Relaxed structures from a DFT study of these cases:
- an S vacancy with added F near the interface of amorphous HfO2 on monolayer WS2
- an S vacancy near the interface of amorphous HfO2 on monolayer WS2

They can include metastable forms and reference structures, such as a clean host or a free molecule. Learned potentials proposed many of the starting structures, and made any amorphous part.

A periodic cell (FH8Hf46O96S31W16, charge -4, net moment 1 μB), relaxed in r2SCAN+rVV10:
198
Lattice="12.6808 0 0 0 10.9819 0 0 0 19.6542" pbc="T T T"
S 4.079 1.286 1.305
S 7.322 1.324 1.312
S 0.866 1.3 1.424
S 2.51 4.022 1.429
S 5.671 4.036 1.443
S 0.906 6.789 1.419
S 4.082 6.804 1.415
S 2.475 9.555 1.372
S 8.875 4.087 1.505
S 11.995 4.057 1.473
S 7.278 6.85 1.478
S 10.431 6.819 1.475
S 5.675 9.627 1.466
S 8.857 9.634 1.546
S 11.99 9.585 1.469
S 10.439 1.331 1.574
W 2.496 0.457 2.889
W 5.728 0.612 2.909
W 4.081 2.991 2.961
W 0.924 3.125 3.009
W 7.277 3.061 3.002
W 2.514 5.871 2.972
W 5.665 5.901 2.99
W 12.024 5.898 3.027
W 0.918 8.631 2.967
W 10.466 8.625 3.048
W 4.046 8.668 2.954
W 7.228 8.683 3.026
W 12.058 0.393 3.078
W 8.734 0.537 3.085
W 10.446 3.183 3.093
W 8.842 5.932 3.056
S 2.567 3.986 4.538
S 5.636 3.994 4.523
S 4.079 6.829 4.526
S 2.5 9.615 4.485
S 5.598 9.711 4.492
S 1.044 1.322 4.586
S 8.8 4.086 4.617
S 12.067 4.087 4.607
S 0.97 6.802 4.553
S 7.211 6.845 4.577
S 10.444 6.808 4.624
S 12.065 9.521 4.58
S 8.821 9.587 4.566
S 10.442 1.333 4.673
S 7.125 1.379 4.713
F 3.584 0.484 6.134
H 8.978 10.143 6.647
H 11.463 7.565 6.795
H 9.012 3.427 7.133
O 12.039 10.745 7.255
Hf 10.792 1.226 7.442
O 12.121 2.618 7.404
H 6.344 5.473 7.44
O 12.245 7.613 7.363
O 9.287 10.708 7.373
O 2.781 2.559 7.47
O 6.817 6.306 7.603
O 1.592 4.879 7.673
O 3.734 6.536 7.766
O 8.988 2.869 7.933
O 5.452 3.897 7.886
O 4.473 9.737 7.895
O 2.042 9.783 7.937
Hf 3.272 0.62 8.028
O 5.322 1.117 8.289
Hf 3.633 4.581 8.301
Hf 1.074 2.965 8.439
O 11.083 5.04 8.353
Hf 0.131 9.382 8.38
O 7.674 8.965 8.532
Hf 0.155 5.929 8.574
Hf 3.366 8.216 8.641
Hf 6.734 2.612 8.666
Hf 6.1 10.221 8.873
O 1.377 7.579 9.104
O 1.179 1.124 9.188
O 7.635 0.69 9.275
Hf 7.31 7.02 9.307
O 10.541 0.773 9.392
Hf 9.226 10.066 9.4
O 9.238 6.472 9.466
O 10.834 8.872 9.463
Hf 9.717 4.429 9.627
O 7.593 4.472 9.611
O 5.434 8.066 9.638
O 2.991 3.253 9.793
O 0.616 4.348 9.925
O 3.303 0.173 10.248
O 3.881 5.518 10.241
O 0.554 9.787 10.358
O 12.303 6.606 10.511
O 6.095 2.56 10.551
O 11.232 3.228 10.607
O 3.17 8.308 10.772
O 5.94 10.577 10.814
O 8.56 8.558 10.899
O 8.688 2.675 11.011
Hf 10.335 7.393 10.973
Hf 1.379 0.592 11.1
O 6.633 6.24 11.188
Hf 0.984 8.033 11.19
Hf 10.456 1.572 11.291
Hf 4.744 6.993 11.306
O 9.019 10.942 11.334
Hf 7.251 1.08 11.436
O 10.365 5.372 11.411
Hf 3.13 4.059 11.573
Hf 6.991 4.171 11.598
Hf 12.307 4.723 11.673
Hf 4.145 10.221 11.812
O 1.629 5.423 12.033
O 12.194 0.801 12.168
O 1.932 2.32 12.153
O 11.763 8.329 12.172
O 5.07 4.219 12.399
O 5.323 8.636 12.521
O 2.182 10.275 12.471
Hf 8.395 9.32 12.793
O 9.423 7.417 13.034
O 1.659 7.91 13.045
O 4.662 0.634 13.061
O 7.021 2.43 13.069
O 8.346 4.686 13.076
O 3.892 6.535 13.16
O 7.268 10.892 13.207
O 9.948 1.731 13.29
O 12.427 3.614 13.407
O 10.088 9.866 13.55
O 12.313 6.191 13.682
O 2.925 4.051 13.772
Hf 1.926 6.11 14.028
Hf 11.331 0.407 14.112
Hf 11.195 7.978 14.102
Hf 1.458 2.622 14.162
O 6.167 5.991 14.239
Hf 8.669 3.014 14.331
Hf 8.198 6.305 14.422
Hf 5.151 7.772 14.352
O 7.324 8.336 14.414
Hf 1.748 9.491 14.384
Hf 6.023 0.912 14.465
Hf 4.789 4.51 14.515
O 12.395 9.633 14.563
O 1.865 0.574 14.68
O 3.679 9.111 14.875
O 4.92 2.525 15.158
Hf 11.699 4.81 15.203
O 10.131 6.184 15.176
O 12.581 1.782 15.356
O 1.075 4.614 15.363
O 1.462 7.579 15.393
O 10.329 3.289 15.481
O 7.94 4.547 15.533
O 3.58 5.903 15.515
O 7.653 1.801 15.591
O 5.832 10.319 15.681
O 10.343 0.557 15.793
O 10.077 8.714 15.882
O 2.388 2.63 16.134
O 5.384 7.824 16.37
O 12.119 6.569 16.459
O 8.003 6.95 16.501
O 5.425 4.536 16.608
Hf 7.22 8.9 16.622
Hf 1.415 0.752 16.731
O 1.775 9.708 16.656
Hf 4.046 9.551 16.873
Hf 11.352 2.115 17.051
Hf 4.35 2.498 17.123
O 8.227 10.542 17.11
O 11.959 4.113 17.178
Hf 10.307 7.138 17.157
O 3.471 0.561 17.295
Hf 1.363 4.025 17.331
Hf 0.966 7.774 17.279
Hf 10.397 10.216 17.35
O 12.21 0.155 17.414
Hf 7.347 5.083 17.361
Hf 3.946 6.042 17.503
Hf 7.839 1.54 17.588
O 3.192 7.96 17.799
O 5.895 1.614 17.916
O 1.768 5.97 17.862
O 11.744 8.507 17.93
O 0.675 2.245 18.012
O 7.979 3.435 18.117
O 3.384 4.053 18.053
O 5.811 9.398 18.14
O 9.879 1.273 18.171
O 9.296 5.665 18.235
O 9.102 8.558 18.267
O 5.817 6.092 18.51
H 9.646 4.965 18.801
H 5.983 10.038 18.846
H 8.986 8.566 19.23
H 6.006 6.637 19.287

A periodic cell (FH8Hf46O96S31W16, charge -3), relaxed in r2SCAN+rVV10:
198
Lattice="12.6808 0 0 0 10.9819 0 0 0 19.6542" pbc="T T T"
S 7.706 1.378 1.185
S 1.381 1.382 1.537
S 4.506 1.379 1.49
S 10.892 1.376 1.53
S 6.082 4.122 1.531
S 9.295 4.135 1.49
S 12.483 4.123 1.516
S 1.381 6.881 1.522
S 4.503 6.917 1.548
S 7.68 6.892 1.478
S 10.89 6.86 1.455
S 12.512 9.624 1.491
S 2.945 9.682 1.537
S 6.107 9.654 1.486
S 9.334 9.688 1.506
S 2.997 4.114 1.585
W 6.242 0.616 2.906
W 9.114 0.624 3.01
W 7.712 3.043 2.991
W 9.275 6.007 3.034
W 7.698 8.734 3.018
W 10.94 8.675 3.026
W 12.483 0.434 3.084
W 2.94 0.515 3.126
W 4.568 3.105 3.111
W 1.368 3.213 3.114
W 10.877 3.225 3.071
W 2.953 5.98 3.106
W 6.112 6.005 3.074
W 12.458 5.966 3.068
W 1.381 8.713 3.086
W 4.516 8.758 3.088
S 9.301 9.679 4.512
S 10.8 1.362 4.626
F 4.085 1.504 4.617
S 6.176 4.08 4.607
S 9.233 4.132 4.582
S 12.443 4.147 4.644
S 7.703 6.932 4.604
S 10.85 6.877 4.612
S 12.472 9.592 4.621
S 6.121 9.771 4.56
S 1.316 1.385 4.665
S 7.569 1.417 4.746
S 3.002 4.114 4.662
S 1.361 6.877 4.657
S 4.551 6.913 4.652
S 2.96 9.655 4.669
H 8.96 10.111 6.626
H 11.425 7.446 6.764
H 8.919 3.386 7.125
O 2.479 2.076 7.3
O 11.906 10.692 7.32
O 12.005 2.589 7.421
H 6.266 5.442 7.367
O 12.166 7.525 7.386
O 9.148 10.707 7.368
Hf 10.673 1.195 7.459
O 1.555 4.76 7.65
O 6.662 6.301 7.583
O 3.616 6.606 7.672
O 5.303 3.871 7.829
O 8.885 2.847 7.938
O 4.286 9.783 7.857
O 1.89 9.772 8.015
Hf 3.082 0.525 8.336
O 5.142 1.091 8.297
Hf 3.563 4.708 8.272
Hf 1.002 2.855 8.383
O 10.999 4.992 8.378
Hf 12.634 9.295 8.428
O 7.534 8.951 8.514
Hf 0.083 5.833 8.577
Hf 6.574 2.587 8.652
Hf 3.237 8.21 8.668
Hf 5.961 10.201 8.858
O 1.286 7.498 9.115
O 7.475 0.665 9.257
O 1.027 1.109 9.334
Hf 7.173 7.015 9.282
O 10.393 0.753 9.405
O 9.093 6.43 9.44
O 10.693 8.849 9.449
Hf 9.08 10.053 9.396
O 2.966 3.205 9.628
O 7.443 4.425 9.591
Hf 9.577 4.394 9.612
O 5.273 8.067 9.607
O 0.587 4.266 9.952
O 3.676 5.562 10.174
O 3.159 0.188 10.348
O 0.434 9.696 10.396
O 5.941 2.534 10.537
O 12.152 6.545 10.464
O 11.098 3.197 10.598
O 3.043 8.295 10.804
O 5.779 10.557 10.8
O 8.42 8.529 10.878
O 8.533 2.65 11.012
Hf 10.185 7.352 10.963
O 6.484 6.223 11.139
Hf 1.158 0.522 11.219
Hf 0.857 7.921 11.208
Hf 10.282 1.56 11.302
Hf 4.6 6.962 11.327
O 8.851 10.921 11.325
Hf 7.083 1.062 11.446
O 10.22 5.336 11.403
Hf 2.903 4.024 11.458
Hf 6.827 4.155 11.581
Hf 12.163 4.683 11.653
Hf 4.027 10.185 11.883
O 1.48 5.477 11.991
O 1.772 2.311 12.12
O 12.018 0.766 12.197
O 11.616 8.257 12.156
O 4.857 4.257 12.293
O 5.23 8.602 12.511
O 2.071 10.255 12.527
Hf 8.236 9.29 12.785
O 9.263 7.39 13.018
O 4.551 0.614 13.086
O 6.847 2.428 13.069
O 8.18 4.665 13.064
O 1.498 7.905 13.069
O 3.738 6.56 13.166
O 7.131 10.88 13.22
O 9.784 1.706 13.299
O 12.292 3.6 13.388
O 9.934 9.833 13.534
O 2.757 4.052 13.7
O 12.174 6.171 13.686
Hf 1.771 6.094 14.024
Hf 11.156 0.378 14.144
Hf 11.035 7.951 14.098
Hf 1.31 2.615 14.164
O 6.01 5.961 14.199
Hf 8.508 2.999 14.345
Hf 8.044 6.283 14.416
Hf 5.02 7.758 14.365
O 7.177 8.313 14.419
Hf 1.597 9.468 14.418
Hf 5.907 0.895 14.507
Hf 4.621 4.487 14.465
O 12.238 9.604 14.56
O 1.703 0.563 14.685
O 3.548 9.107 14.871
O 4.766 2.515 15.133
Hf 11.548 4.796 15.203
O 9.982 6.175 15.165
O 12.424 1.779 15.353
O 0.926 4.589 15.353
O 1.341 7.553 15.412
O 10.18 3.28 15.472
O 7.792 4.537 15.53
O 3.422 5.853 15.496
O 7.507 1.791 15.622
O 5.694 10.29 15.707
O 10.175 0.545 15.812
O 9.917 8.708 15.89
O 2.24 2.623 16.123
O 11.968 6.568 16.447
O 5.232 7.785 16.379
O 7.85 6.927 16.495
O 5.275 4.524 16.586
Hf 1.27 0.744 16.735
Hf 7.08 8.881 16.654
O 1.632 9.693 16.665
Hf 3.901 9.538 16.884
Hf 11.203 2.103 17.057
Hf 4.21 2.506 17.107
O 8.073 10.537 17.131
O 11.809 4.106 17.177
Hf 10.153 7.127 17.155
O 3.331 0.553 17.29
Hf 1.209 4.013 17.327
Hf 0.812 7.756 17.287
O 12.065 0.136 17.399
Hf 7.204 5.072 17.364
Hf 10.241 10.203 17.378
Hf 3.802 6.024 17.476
Hf 7.7 1.529 17.662
O 3.047 7.94 17.811
O 5.744 1.639 17.93
O 1.611 5.955 17.862
O 11.578 8.492 17.948
O 0.528 2.231 18.017
O 3.23 4.043 18.049
O 7.875 3.435 18.109
O 9.755 1.25 18.195
O 5.649 9.36 18.163
O 9.146 5.675 18.251
O 8.913 8.533 18.26
O 5.665 6.051 18.52
H 9.492 4.986 18.836
H 5.845 9.954 18.902
H 8.825 8.499 19.224
H 5.794 6.603 19.303

A periodic cell (FH8Hf46O96S31W16, charge -3), relaxed in r2SCAN+rVV10:
198
Lattice="12.6808 0 0 0 10.9819 0 0 0 19.6542" pbc="T T T"
S 7.597 1.381 1.299
S 6.093 4.183 1.414
S 7.626 6.94 1.446
S 1.301 1.359 1.546
S 4.425 1.375 1.505
S 2.835 4.136 1.47
S 9.226 4.132 1.513
S 12.387 4.106 1.525
S 1.271 6.877 1.483
S 4.42 6.921 1.486
S 10.8 6.888 1.462
S 12.393 9.649 1.496
S 2.844 9.656 1.51
S 6.002 9.73 1.538
S 9.218 9.711 1.521
S 10.775 1.381 1.595
W 4.529 3.257 2.911
W 6.113 0.685 3.04
W 7.605 3.12 3.014
W 2.869 5.958 3.039
W 6.055 6.016 3.007
W 9.191 6.02 3.03
W 7.607 8.741 3.027
W 10.829 8.706 3.041
W 2.861 0.435 3.13
W 12.41 0.445 3.112
W 9.011 0.594 3.09
W 1.309 3.2 3.096
W 10.795 3.241 3.105
W 12.371 5.965 3.054
W 1.273 8.691 3.059
W 4.404 8.725 3.066
F 4.289 0.891 4.592
S 2.989 4.069 4.584
S 6.041 4.12 4.552
S 9.154 4.164 4.6
S 12.396 4.153 4.642
S 1.293 6.846 4.62
S 4.465 6.875 4.598
S 7.604 6.926 4.59
S 10.771 6.887 4.606
S 12.387 9.585 4.626
S 6.019 9.729 4.57
S 9.187 9.652 4.562
S 1.293 1.381 4.68
S 10.727 1.376 4.656
S 2.832 9.57 4.651
S 7.516 1.491 4.823
H 8.959 10.122 6.644
H 11.428 7.451 6.772
H 8.949 3.383 7.13
O 2.517 2.09 7.292
O 11.93 10.701 7.32
O 12.031 2.596 7.413
H 6.29 5.446 7.359
O 12.181 7.529 7.378
O 9.176 10.715 7.38
Hf 10.696 1.204 7.473
O 1.584 4.768 7.642
O 6.689 6.302 7.582
O 3.645 6.608 7.674
O 5.33 3.871 7.823
O 4.311 9.786 7.85
O 8.922 2.848 7.946
O 1.912 9.777 8.006
Hf 3.109 0.529 8.323
O 5.169 1.092 8.296
Hf 3.59 4.709 8.27
Hf 1.031 2.861 8.37
O 11.019 5 8.369
Hf 12.657 9.298 8.419
O 7.562 8.954 8.512
Hf 6.601 2.587 8.646
Hf 0.106 5.836 8.57
Hf 3.259 8.217 8.657
Hf 5.986 10.202 8.852
O 1.308 7.504 9.104
O 7.501 0.666 9.259
O 1.055 1.116 9.323
Hf 7.2 7.018 9.278
O 10.422 0.75 9.416
O 9.118 6.434 9.44
O 10.719 8.849 9.447
Hf 9.106 10.054 9.402
O 2.987 3.21 9.627
O 7.471 4.425 9.586
Hf 9.604 4.398 9.608
O 5.301 8.074 9.6
O 0.599 4.269 9.934
O 3.71 5.558 10.175
O 3.183 0.19 10.338
O 0.457 9.703 10.387
O 5.968 2.535 10.532
O 12.182 6.548 10.461
O 11.121 3.199 10.595
O 3.066 8.299 10.791
O 5.802 10.558 10.794
O 8.446 8.531 10.88
O 8.557 2.651 11.016
Hf 10.213 7.354 10.962
O 6.508 6.223 11.133
Hf 1.183 0.528 11.208
Hf 0.882 7.931 11.2
Hf 10.308 1.564 11.306
Hf 4.627 6.971 11.316
O 8.876 10.923 11.329
Hf 7.107 1.062 11.441
O 10.25 5.34 11.4
Hf 2.943 4.021 11.46
Hf 6.856 4.155 11.576
Hf 12.193 4.683 11.646
Hf 4.05 10.189 11.874
O 1.51 5.464 11.986
O 1.8 2.312 12.116
O 12.047 0.769 12.197
O 11.644 8.262 12.154
O 4.89 4.244 12.296
O 5.247 8.605 12.509
O 2.092 10.255 12.517
Hf 8.265 9.291 12.786
O 9.293 7.391 13.017
O 4.571 0.617 13.08
O 6.874 2.427 13.066
O 8.21 4.667 13.058
O 1.528 7.902 13.059
O 3.765 6.553 13.15
O 7.15 10.876 13.214
O 9.813 1.704 13.301
O 12.318 3.598 13.384
O 9.963 9.833 13.536
O 2.787 4.048 13.702
O 12.203 6.169 13.679
Hf 1.8 6.092 14.016
Hf 11.188 0.377 14.143
Hf 11.066 7.949 14.096
Hf 1.336 2.614 14.16
O 6.039 5.959 14.19
Hf 8.537 3.002 14.334
Hf 8.071 6.285 14.412
Hf 5.039 7.75 14.358
O 7.2 8.312 14.416
Hf 1.627 9.467 14.411
Hf 5.928 0.892 14.499
Hf 4.653 4.484 14.461
O 12.267 9.602 14.559
O 1.727 0.562 14.68
O 3.578 9.111 14.867
O 4.793 2.512 15.129
Hf 11.577 4.793 15.196
O 10.011 6.171 15.161
O 0.955 4.589 15.348
O 12.45 1.78 15.353
O 1.372 7.553 15.403
O 10.205 3.279 15.471
O 7.82 4.536 15.524
O 3.46 5.864 15.483
O 7.534 1.788 15.608
O 5.721 10.3 15.717
O 10.204 0.545 15.811
O 9.949 8.704 15.887
O 2.265 2.62 16.119
O 11.999 6.568 16.436
O 5.258 7.789 16.369
O 7.878 6.924 16.492
O 5.308 4.524 16.579
Hf 1.296 0.743 16.731
Hf 7.104 8.876 16.655
O 1.66 9.693 16.659
Hf 3.933 9.54 16.884
Hf 11.227 2.102 17.056
Hf 4.237 2.501 17.102
Hf 10.185 7.123 17.149
O 8.105 10.529 17.122
O 11.836 4.106 17.172
O 3.357 0.554 17.288
Hf 1.238 4.011 17.322
Hf 0.844 7.755 17.279
O 12.091 0.136 17.398
Hf 7.234 5.065 17.359
Hf 10.271 10.199 17.374
Hf 3.833 6.027 17.468
Hf 7.726 1.523 17.63
O 3.074 7.94 17.802
O 5.777 1.646 17.927
O 1.643 5.953 17.85
O 11.61 8.487 17.944
O 0.553 2.232 18.013
O 3.264 4.044 18.034
O 7.911 3.425 18.099
O 9.776 1.245 18.195
O 9.175 5.671 18.248
O 5.681 9.344 18.17
O 8.947 8.531 18.259
O 5.699 6.066 18.5
H 9.523 4.97 18.816
H 5.858 9.885 18.957
H 8.849 8.464 19.22
H 5.831 6.628 19.275

A periodic cell (FH8Hf46O96S31W16, charge -2, net moment 1 μB), relaxed in r2SCAN+rVV10:
198
Lattice="12.6808 0 0 0 10.9819 0 0 0 19.6542" pbc="T T T"
S 7.823 1.433 1.448
S 4.636 1.453 1.434
S 1.472 1.436 1.486
S 11.009 1.44 1.512
S 9.41 4.157 1.508
S 12.616 4.161 1.521
S 1.51 6.896 1.516
S 7.801 6.901 1.493
S 11.008 6.893 1.482
S 3.071 9.667 1.462
S 6.244 9.676 1.484
S 9.423 9.68 1.486
S 12.606 9.668 1.474
S 3.153 4.123 1.642
S 6.14 4.125 1.603
S 4.633 6.934 1.564
W 3.085 0.541 2.977
W 9.396 0.524 3.038
W 6.214 0.565 2.97
W 9.399 6.001 3.049
W 1.5 8.749 3.048
W 7.819 8.75 3.037
W 11.018 8.742 3.02
W 12.587 0.503 3.061
W 1.493 3.232 3.113
W 7.817 3.237 3.061
W 11.003 3.266 3.081
W 3.078 6.021 3.129
W 6.234 6.027 3.101
W 12.598 5.998 3.072
W 4.653 8.795 3.063
W 4.661 3.04 3.245
S 1.533 1.389 4.619
S 7.759 1.424 4.613
S 10.964 1.414 4.631
S 9.397 4.174 4.626
S 12.584 4.179 4.65
S 7.835 6.945 4.63
S 10.982 6.92 4.588
S 9.418 9.647 4.559
S 12.596 9.643 4.593
S 3.096 9.747 4.608
S 6.223 9.761 4.601
S 3.078 4.17 4.707
S 6.268 4.181 4.665
S 1.484 6.942 4.657
S 4.668 6.971 4.656
F 4.712 2.004 5.04
H 8.939 10.092 6.666
H 11.351 7.442 6.824
H 8.916 3.393 7.146
O 2.431 2.061 7.297
O 11.843 10.656 7.301
O 11.977 2.578 7.406
H 6.236 5.435 7.385
O 12.128 7.512 7.396
O 9.084 10.742 7.366
Hf 10.648 1.185 7.504
O 1.511 4.751 7.648
O 6.648 6.296 7.565
O 3.583 6.6 7.644
O 5.274 3.878 7.828
O 8.857 2.821 7.932
O 4.254 9.768 7.853
O 1.856 9.76 8.002
Hf 3.049 0.512 8.327
O 5.109 1.078 8.293
Hf 3.523 4.703 8.252
Hf 0.968 2.843 8.387
O 10.966 4.973 8.386
Hf 12.606 9.286 8.431
O 7.504 8.946 8.507
Hf 6.527 2.582 8.648
Hf 0.048 5.82 8.589
Hf 3.207 8.192 8.662
Hf 5.925 10.191 8.857
O 1.253 7.49 9.112
O 7.442 0.659 9.262
O 0.97 1.093 9.331
Hf 7.138 7.011 9.276
O 10.38 0.73 9.426
O 9.057 6.418 9.444
O 10.651 8.837 9.443
Hf 9.042 10.043 9.408
O 2.934 3.191 9.611
O 7.411 4.41 9.583
Hf 9.541 4.383 9.628
O 5.235 8.052 9.603
O 0.569 4.256 9.967
O 3.618 5.564 10.152
O 3.112 0.172 10.337
O 0.393 9.683 10.395
O 5.899 2.528 10.529
O 12.117 6.536 10.47
O 11.071 3.185 10.603
O 3.009 8.281 10.807
O 5.737 10.552 10.795
O 8.382 8.524 10.875
O 8.506 2.645 11.018
Hf 10.148 7.343 10.962
O 6.446 6.215 11.126
Hf 1.116 0.51 11.218
Hf 0.825 7.91 11.21
Hf 10.255 1.552 11.318
Hf 4.558 6.933 11.331
O 8.821 10.914 11.327
Hf 7.049 1.057 11.433
Hf 2.844 4.015 11.437
O 10.186 5.326 11.408
Hf 6.777 4.152 11.567
Hf 12.129 4.675 11.664
Hf 3.981 10.159 11.863
O 1.443 5.476 11.994
O 1.727 2.301 12.114
O 11.983 0.75 12.214
O 11.577 8.249 12.158
O 4.805 4.28 12.27
O 5.196 8.585 12.504
O 2.028 10.237 12.522
Hf 8.198 9.285 12.782
O 6.794 2.432 13.048
O 8.135 4.671 13.047
O 9.223 7.383 13.015
O 4.486 0.594 13.075
O 1.453 7.89 13.074
O 3.699 6.558 13.182
O 7.085 10.875 13.2
O 9.75 1.693 13.306
O 12.251 3.583 13.393
O 9.893 9.824 13.543
O 2.719 4.035 13.692
O 12.134 6.153 13.687
Hf 1.733 6.078 14.027
Hf 10.998 7.939 14.092
Hf 11.117 0.362 14.159
Hf 1.274 2.599 14.163
O 5.968 5.956 14.204
Hf 8.478 3.011 14.298
Hf 8.003 6.277 14.413
Hf 4.987 7.76 14.362
O 7.143 8.308 14.421
Hf 1.555 9.453 14.416
Hf 5.843 0.878 14.474
Hf 4.58 4.477 14.458
O 12.196 9.588 14.572
O 1.665 0.546 14.689
O 3.504 9.088 14.871
O 4.727 2.503 15.131
Hf 11.509 4.778 15.205
O 9.944 6.165 15.161
O 12.386 1.761 15.361
O 0.887 4.564 15.353
O 1.304 7.535 15.416
O 10.131 3.266 15.476
O 7.756 4.521 15.521
O 3.377 5.817 15.505
O 7.477 1.78 15.552
O 5.659 10.273 15.678
O 10.127 0.534 15.83
O 9.873 8.702 15.899
O 2.212 2.601 16.126
O 5.196 7.78 16.389
O 11.931 6.545 16.45
O 7.805 6.913 16.493
O 5.241 4.5 16.59
Hf 7.035 8.87 16.639
Hf 1.235 0.724 16.738
O 1.593 9.675 16.673
Hf 3.853 9.51 16.881
Hf 11.17 2.084 17.062
Hf 4.185 2.474 17.107
Hf 10.113 7.11 17.141
O 11.772 4.084 17.182
O 8.029 10.517 17.159
O 3.299 0.536 17.3
Hf 1.177 3.988 17.325
Hf 0.775 7.732 17.288
O 12.023 0.118 17.412
Hf 7.161 5.055 17.355
Hf 10.205 10.18 17.392
Hf 7.699 1.54 17.532
Hf 3.76 5.991 17.477
O 3.011 7.911 17.815
O 5.754 1.58 17.89
O 1.574 5.928 17.868
O 0.491 2.21 18.021
O 11.538 8.47 17.955
O 7.817 3.423 18.133
O 3.198 4.008 18.058
O 9.706 1.248 18.209
O 9.114 5.656 18.247
O 5.6 9.408 18.159
O 8.871 8.505 18.268
O 5.627 6.028 18.524
H 5.798 10.2 18.677
H 9.477 4.92 18.757
H 8.738 8.345 19.21
H 5.74 6.608 19.289
